We ran GGA-PBEsol on a 4-atom Mo cluster on bare α-MoO3(010) (lowest form found, unreacted with the surface) (remark: the same calculation in r2SCAN+rVV10 missed its lab check; an atom lies within the surface; includes a change of depth between the clusters; a larger cell may hold a lower, longer shape; the program warned about an electronic state) and found that its fragmentation energy into adsorbed clusters of 2 and 2 atoms is -1.01 eV.